DFT results

K₂AlInTe₄ (I4̄2m); PBEsol+D3(BJ); hole mass (harmonic mean over directions) 0.552 m_e; shear modulus (Hill average) 17.45 GPa; Young's modulus (Hill average) 42.82 GPa; highest zone-centre vibration of the computed cell 302.4 cm⁻¹; energy of mixing from KInTe2 and KAlTe2 in the I4/mcm structure 3.667 meV/atom; Poisson's ratio (Hill average) 0.227
CaSnSiO5 (C2/c), Ge substituting for Si, 1 in 4; WC (remark: doubtful: it includes the strain energy of another functional's geometry); substitution energy 3.6 eV